1. amorphous Ga2O3, O atom (bonded to 3 Ga; 2.40 Å from the defect) (the higher in coupling of 2 such) at an O vacancy holding two H (charge 0; as two H on metals; the missing O was bonded to 4 Ga; nearest metals Ga at 1.8 Å, Ga at 2.1 Å, Ga at 2.2 Å, Ga at 2.3 Å and Ga at 3.2 Å): r2SCAN (remark: such values missed their lab check; a learned potential made the glass) ¹⁷O quadrupolar coupling constant C_Q 5.66 MHz, EFG tensor asymmetry 0.40
2. elementary step SiI2N(CH3)2* + * → N(CH3)2* + SiI2* on tetragonal MoSi2(112) with Si termination: harmonic transition-state theory on rev-vdW-DF2 (remark: this method missed its lab check on barriers; a pose with a barely broken bond is lower) log10(k_rev/s⁻¹) at 300 °C, per site at unit coverages 10.1
3. t-phase HfO2 (P42/nmc) with 3.12% Mg (cation-site basis) and 1.56% compensating O vacancies (O-site basis), ε_xx = ε_yy = +2% referred to the polar phase's (111) plane, this phase's own lowest-energy orientation, one SQS realization, Hf31MgO63: LDA (remark: not checked against measurements; the tetragonal cell is distorted, and is tetragonal only on average) orientationally averaged ε_∞ 5.04
4. freestanding (100)-oriented ZrO2 thin film 4 cation layers thick, cut from the ferroelectric orthorhombic Pca2_1 phase, polar axis: c, adsorbates: none: r²SCAN+rVV10 (remark: the same calculation in HSE06 missed its lab check; it may have no barrier to the lower form; only metastable; the k-mesh can miss a band edge) bulk-referenced IP of the surface with the higher vacuum energy 8.05 eV, bulk-referenced ionization potential on the side with the lower vacuum level 7.71 eV
5. amorphous In-Ga-Zn oxide (In:Ga:Zn = 2:1:2), Zn atom (neighbours O at 1.93, 1.94 and 2.11 Å; nearest metal In at 3.00 Å; 1.89 Å from the defect) at an O vacancy (charge +1; the missing O was bonded to 2 In, 1 Ga and 1 Zn; nearest metals Ga at 1.8 Å, Zn at 1.9 Å, In at 2.7 Å, In at 2.7 Å and Zn at 3.3 Å): LAK on r²SCAN geometries (remark: a learned potential made the glass; this form is never the stable one in HSE06) s contribution to the local spin moment in the PAW sphere 0.048 electrons, l = 1 projected spin population in the atom's PAW augmentation sphere 0.046 electrons, on-site d spin population (PAW sphere) 0.004 electrons
6. gas-phase dissociative ionization e⁻ + MoCp2Me → MoCpMe⁺ + Cp + 2 e⁻: r²SCAN-D4//ωB97X-D3(BJ) (remark: not checked against measurements) thermochemical reaction threshold ΔE(0 K) 10.04 eV
7. gaseous TiCl(NH3), name: amminechlorotitanium: ωB97X-D3(BJ) (remark: a ground state's spin is unsure) ZPE 1.043 eV, lowest normal-mode frequency (harmonic) 58 cm-1, highest harmonic frequency 3578 cm-1
8. a-InGaZnO (In:Ga:Zn = 1:1:4), O atom (bonded to 1 Ga and 3 Zn; 3.95 Å from the defect) at interstitial H (charge -1; as a hydroxyl; nearest metals In at 2.5 Å, Zn at 2.7 Å, Zn at 2.7 Å, Zn at 2.7 Å and Zn at 2.7 Å): LAK on r²SCAN geometries (remark: such values missed their lab check; a learned potential made the glass; metals trap two of the electrons, and in HSE06 such forms are almost never as stable as charge +1; includes a lasting rearrangement of the glass) ¹⁷O quadrupolar coupling constant C_Q 1.24 MHz
9. Ru in place of one W atom in the top plane of the W(110) surface: rev-vdW-DF2 (remark: this method missed its lab check on pure metals) substitutional formation energy E_form (Ru supplied by solid ruthenium, W removed to solid tungsten) -0.12 eV, E_seg (vs. equivalent site 4.4 Å deep, negative when this site is preferred) -0.90 eV
10. one Mo atom on free-standing pristine monolayer h-BN, at 4% biaxial tension: r²SCAN+rVV10 (remark: this method missed its lab check) −ΔE_ads at the most stable site, relative to the free atom 0.27 eV, energy of the transition state for crossing the sheet, with the free atom as zero 4.40 eV, most favorable site energy measured from bulk molybdenum 5.72 eV, energy at the through-sheet saddle point with respect to bulk molybdenum 10.39 eV
11. single HF molecule interacting with a perfect freestanding hexagonal SiO2 bilayer, at the top of the permeation barrier: r²SCAN+rVV10 centre-of-mass distance to the sheet's mid-plane 2.31 angstrom, angle between the line from the molecule's F to its H and the normal that points away from the sheet 74 degrees, sum of the net atomic Bader charges in the molecule -0.04 e, d_min(H_mol–O_sheet) 1.73 angstrom, d_min(H_mol–Si_sheet) 2.55 angstrom, F-H bond length in the molecule 0.944 Å
12. aqueous SiH2(SiH3)-Br, before any attack on the bond shown by the dash: B3LYP-D4/C-PCM Si–Br distance to the leaving group 2.280 angstrom
13. dissociative (e,2e) ionization of gas-phase V(CF3)Cl3 to CF3⁺ and neutral VCl3: PBE0-D3(BJ)//ωB97X-D3(BJ) (remark: not checked against measurements) thermochemical reaction threshold ΔE(0 K) 10.55 eV
14. F_O defect in a-In-Ga-Zn-O with a cation ratio of In:Ga:Zn = 1:3:6, E_F at CBM, vs. ½F2 and ½O2, original O-site coordination: 1 Ga (1.87 Å) + 3 Zn (1.97, 2.05, 2.05 Å): HSE06 (relaxed in HSE06) (remark: a learned potential made the glass; not checked against measurements; one site in one model; the ion has left its site, so it's more like an interstitial near a neutral vacancy; includes a lasting rearrangement of the glass) ΔE_f (charge -1) 0.80 eV
15. dangling bond on a Ga atom back-bonded to two Sb and one O, near the interface between Al2O3 and GaSb(001) terminated by Ga, 0.2 Å into the GaSb from interface 1, the upper cation-terminated (001) face of GaSb against Al2O3, total charge 0, reaction: Ga• + H2 → Ga-H + H: r2SCAN (remark: one path at one site in one model; the released atom ends up bonded, not free; the products have a lower arrangement; only H's modes are counted; not checked against measurements) vibrational zero-point term in the forward activation barrier for ¹H -0.089 eV, ZPE correction to the forward barrier (D) -0.063 eV, zero-point correction to the reverse barrier with hydrogen -0.072 eV, ZPE correction to the reverse activation energy (D) -0.051 eV, change in reaction energy due to zero-point energy, for hydrogen -0.017 eV, ZPE(final state) − ZPE(initial state), D isotope -0.012 eV
16. ZnS (zinc(II) sulfide) (space group #216), coherent twin interface on the (111) plane, ortho-twin, ε_⊥ = −3%, work term at constant σ_⊥ included, boundary spacing 36 Å: TASK on r²SCAN geometries (remark: not checked against measurements; a shift away from the gap comes only from the repetition) computed decrease in band gap -0.018 eV, valence band edge shift with respect to the perfect crystal -0.006 eV, conduction band offset relative to the perfect crystal (positive upward) 0.012 eV